Simulation summary

* AuBiV2O6 (Pmm2): DFT (PBEsol) density of states within about 0.2 eV of the Fermi level 0.394 states/eV per atom, spin polarisation near the Fermi level 45.55 %, largest spin moment on one atom 0.658 μB